Task: estimate the transition-state theory on RPBE//r2SCAN+rVV10 result for the etch step (*Si)SiF3 + H2O(g) → *SiH + SiF3(OH)(g) (H2O breaking the last Si-Si back bond; once the site has reacted with 2 HF) on H-Si(110) surface with each top Si atom singly terminated (cell area 1.25 nm²) (remark: r2SCAN+rVV10 missed its lab check on barriers).
Answer: log₁₀ of the barrier-crossing rate (s⁻¹ per free site) from the gas phase at 25 °C and 1 Torr -19.1, log₁₀ of the barrier-crossing rate (s⁻¹ per free site) from the gas phase at 250 °C and 1 Torr -10.2 and log₁₀ of the barrier-crossing rate (s⁻¹ per free site) from the gas phase at 600 °C and 1 Torr -5.3